Computed values

Task: estimate the r²SCAN result for HfSiP [P4/nmm].
Answer: mean interband ε2 from 800 to 2500 nm 16

Task: estimate the r2SCAN+rVV10 result for BaPdZnSb<sub>2</sub> [P4/nmm].
Answer: mean interband ε2 from 800 to 2500 nm 24

Q: What does r²SCAN give for Li<sub>2</sub>TiIr<sub>2</sub>ZnGa<sub>2</sub> [P-4m2]?
A: The mean interband ε2 from 800 to 2500 nm is 24.

Task: estimate the r²SCAN result for RuIr<sub>5</sub> [P4/mmm].
Answer: mean interband ε2 from 800 to 2500 nm 50